Simulation summary

Task: estimate the rev-vdW-DF2//r2SCAN+rVV10 result for the reaction Mo(cht)(CO)3 → Mo(cht)(CO)2* + CO (Mo(cht)(CO)3 = tricarbonyl(cycloheptatriene)molybdenum) on β-Si3N4(0001) with 6.0 OH/nm² and 6.0 NH/nm² (1.50 nm² cell) (remark: r2SCAN+rVV10 missed its lab check on barriers; a higher saddle may lie on the way; the slab has a lower form).
Answer: energy barrier with respect to the adsorbed state 1.55 eV and saddle-point energy relative to the isolated reactants 0.89 eV

Q: What does ωB97M-V//PBE0-D3(BJ) give for the gas-phase reaction [In(tBu)3]2 → 2 In(tBu)3 (remark: the dimer is a loose pair)?
A: The ΔH_diss at 298 K is 45.5 kJ mol⁻¹, the ΔG_rxn at 298 K and 1 bar is -12 kJ mol⁻¹, the ΔG_rxn at 500 K and 1 bar is -55 kJ mol⁻¹ and the ΔG_rxn at 700 K and 1 bar is -98 kJ mol⁻¹.

Q: What does DFT (r2SCAN) give for vacancy-trapped chlorine in Mo (molybdenum) [Im-3m] (Cl next to 9 Mo)?
A: The d_min(Cl-Mo) is 2.47 angstrom and the distance from Cl to the nearest ideal Mo lattice site (vacant) is 0.54 angstrom.

Task: estimate the DFT (r2SCAN) result for Ga on Zr's site in HfZrO4 [P21] (an ordered alloy).
Answer: Bader charge of the Ga atom in charge state +1 2.02 e and Bader charge of the Ga atom in charge state -1 2.00 e

Task: estimate the ωB97M-V//ωB97X-D3(BJ) result for gaseous Se(SH) (name: (sulfanyl)selenium).
Answer: Se 4p contribution to the orbital from which the electron is removed in vertical ionisation 92 % and hole-orbital RMS radius (vertical ionisation) 1.5 angstrom

Q: What does r2SCAN+rVV10 give for the etch step (*O)3SiH + HF(g) → (*O)3SiF + H2(g) (HF replacing H) on α-cristobalite SiO2(101) with 4.9 Si-H per nm² (1.63 nm² cell) (remark: not checked against measurements)?
A: The adsorption energy of the pre-reaction complex (negative if exothermic) is -0.35 eV, the ΔE_rxn with reactants and products at infinite separation is -1.50 eV, the reaction energy ΔEr (free reactants to adsorbed products, desorption excluded) is -1.57 eV and the desorption energy of the gas-phase product is 0.06 eV.

Task: estimate the r2SCAN on HSE06 geometries result for a defect pair of the F interstitial and the H interstitial (F_i–H_i) in hexagonal gallium nitride (charge +1, spin 1/2, about C1 symmetry, nucleus: Ga with 4 N at 1.89 to 1.94 Å, 1.89 Å from the atom with the most spin) (remark: a lower, rearranged state exists).
Answer: ⁶⁹Ga quadrupole coupling constant 27.5 MHz and spin-up minus spin-down electron count in the atom's Voronoi cell -0.008 electrons

Q: What does r2SCAN+rVV10//rev-vdW-DF2 give for the elementary step CH3C(CH2)(CH3)NH2* + O* → CH3C(CH)(CH3)NH2* + OH* on Ru(0001) (remark: the same calculation in rev-vdW-DF2 missed its lab check)?
A: The activation barrier with respect to the separately adsorbed reactants is 1.45 eV.

Q: What does LAK on r2SCAN geometries give for an O atom (bonded to 1 In and 2 Ga; 3.96 Å from the defect) at interstitial H (charge -1; as H on metal; nearest metals Zn at 1.6 Å, In at 2.1 Å, Zn at 2.8 Å, In at 3.0 Å and Ga at 3.3 Å) in InGaZnO4 in the amorphous state (remark: such values missed their lab check; a learned potential made the glass; usually not the lowest form at this charge)?
A: The ¹⁷O NMR quadrupolar coupling parameter C_Q is -3.60 MHz.

Q: What does r2SCAN+rVV10 give for the reaction TaCl5 → TaCl4* + Cl* (dissociative adsorption) on pristine Ir(111) surface (1.02 nm² cell)?
A: The zero-point vibrational energy (ZPVE) correction to the barrier height, measured from the adsorbed state is -0.01 eV, the change in the transition-state energy on including ZPE, versus separated reactants is 0.01 eV, the ZPE contribution to the adsorption energy of the precursor state before reaction is 0.03 eV and the zero-point correction to ΔE_rxn, from the separated reactants to the product is 0.01 eV.

Q: What does r2SCAN+rVV10 on rev-vdW-DF2 geometries give for an ordered monolayer of the phosphonic acid C12H11O3P (R-PO(OH)2 → RPO3H* + H*, R = biphenyl-4-yl, H* on a surface anion) on adsorbate-free anatase TiO2(101) (3.45 molecules per nm², 2 per cell) (remark: this kind of calculation missed its lab check; such changes were mostly too negative)?
A: The surface-dipole contribution to the work function change on coating (vacuum-level step, no band bending) is -1.60 eV.

Q: What does B3LYP-D4/C-PCM give for the second intermediate in the aqueous cleavage of the Si-N bond of Si(NH2)3-NHSi(CH3)3 (a cluster model of SiCN) by OH⁻ (3 further explicit waters, etchant at 1 mol/L, associative path; at this point: adduct)?
A: The Si–N(leaving group) distance is 2.140 angstrom, the new-bond length d(Si–O) is 1.756 angstrom and the angle of the new bond relative to the bond to the leaving group is 179 deg.

Q: What does CCSD(T)//PBE0-D3(BJ) give for the gas-phase reaction Rh2Cl6 → 2 RhCl3 (remark: not checked against measurements; a ground state's spin is unsure)?
A: The heat of dissociation at 298 K is 196.4 kJ mol⁻¹.

Q: What does rev-vdW-DF2 on r2SCAN+rVV10 geometries give for the reaction Si-O + HF → Si-F + H-O of one molecule with one Si-O bond in a-SiO_x with x = 1.5 (simulation cell: Si44O66) (at one 1.63 Å bond picked as typical, with the attacked Si bonded to 3 O and 1 Si, and the leaving O to 2 Si at an angle of 146° to the bond) (remark: not checked against measurements; the glass is a bond-switching model)?
A: The insertion energy of the intact molecule from the gas phase to a site beside the bond in the empty glass is -0.35 eV.

Task: estimate the r2SCAN + T-matrix and Boltzmann transport result for Re at a substitutional site (Re_Si) in diamond cubic silicon [Fd-3m] (charge -1, no free-carrier scattering, 1e20 defects/cm³, 300 K, relaxation-time approximation) (remark: this method missed its lab check on dopants that give free carriers).
Answer: ν at 50% cumulative κL 3.3 THz and cutoff phonon mean free path for 50% accumulation of κ_lat 87 nm

Task: estimate the hybrid DFT (HSE06) result for Re on the W site (Re_W) in 2H-tungsten diselenide (remark: a charge may not be stable).
Answer: q_min (lowest stable charge state) -1 e

Q: What does r2SCAN with HSE06 band edges give for Cr on the Zn site (Cr_Zn) in wurtzite zinc oxide (remark: a further charge may be stable; this method missed its lab check)?
A: The highest stable defect charge state is 2 e and the q_min (lowest stable charge state) is 0.00 e.

Q: What does DFT (r2SCAN) give for the V_Al–P complex in CuAl2 (copper dialuminide) [I4/mcm] (P next to 2 Cu and 4 Al)?
A: The d_min(P-Cu) is 2.38 angstrom, the d_min(P-Al) is 2.44 angstrom and the distance from P to the nearest ideal Al lattice site (vacant) is 0.89 angstrom.

Q: What does ωB97M-V//r2SCAN+rVV10 give for hydroxylated monoclinic HfO2(-111) (2.3 terminal OH and 2.3 bridging OH per nm²) with adsorbed SOCl2 (coverage 0.76 per nm², reacted: split into SOCl (on Hf and O) and Cl (on Hf), 1 S-Cl bond opened) (remark: not checked against measurements; other products may be lower)?
A: The energy change on reactive adsorption of the gas-phase molecule (negative if exothermic) is -2.72 eV.

Task: estimate the r2SCAN + transition-state theory with a kT/h prefactor result for oxygen vacancy near the a-SiO2/a-InGaZnO4 interface (6.4 Å into the amorphous InGaZnO4 from interface 1, total charge +1, reaction: H in the O vacancy → the vacancy + H on a nearby anion) (remark: one path at one site in one model; not checked against measurements).
Answer: log10 of the ZPE-corrected forward rate constant in s⁻¹ at 125 °C -0.2, log10 of the ZPE-corrected forward rate constant in s⁻¹ at 400 °C 5.4, log10 of the backward rate constant in s⁻¹, including ZPE correction, at 125 °C 3.6 and log10 of the backward rate constant in s⁻¹, including ZPE correction, at 400 °C 7.6

Task: estimate the HSE06-D3(BJ)//r2SCAN+rVV10 result for the reaction Ge (adatom) + Si (top layer) → Ge (top layer) + Si (adatom) (an adatom's exchange into the top layer) on clean strained Si(001)-(2×1), ε∥ = +3.0% (2.51 nm² cell) (remark: not checked against measurements; a bare dimer is flat rather than buckled in some state; on this stretched face a flat dimer may be lower).
Answer: ΔE_rxn 0.65 eV and reaction energy for forming the product at the most favorable site found 0.38 eV

Task: estimate the r2SCAN+rVV10 on rescaled PBEsol geometries result for the (210) facet of RuAl (ruthenium aluminide) [Pm-3m] (unreconstructed, vicinal to (110), second lowest-energy edge termination in PBEsol at midway chemical potentials, whose least coordinated atom is Ru with 8 neighbours, with 0.5 fewer Al atoms per period than the crystal and its terraces would have) (remark: not checked against measurements; run without spin, though a magnetic state lies lower).
Answer: work function Φ 4.52 eV

Q: What does PW6B95-D3(BJ)//ωB97X-D3(BJ) give for the reactant complex of the gas-phase abstraction Cu(iPr-amd) + H → Cu(CH3CH(CH3)NC(CH3)NC(CH3)CH3) + H2 (doublet; iPr-amd: N,N'-diisopropylacetamidinate) (remark: not checked against measurements)?
A: The 298 K enthalpy referenced to the isolated reactants is -186.6 kJ mol⁻¹.

Task: estimate the optB88-vdW//rev-vdW-DF2 result for the reaction Ti(CH3)Cl3* → TiCl3* + CH3* on Si-terminated C54-TiSi2(111) (remark: the same calculation in rev-vdW-DF2 missed its lab check; the surface itself rearranges).
Answer: barrier height from the adsorbed reactant to the transition state 0.20 eV and apparent activation energy relative to the gas-phase reactant -0.94 eV